Computed values

Crystal  Symmetry  Method  Transverse speed of sound in a polycrystal [km/s]  Elastic Debye temperature [K]
Mg6TeS5  P31m  PET-OMat-S (machine-learned potential)  2.686  308.6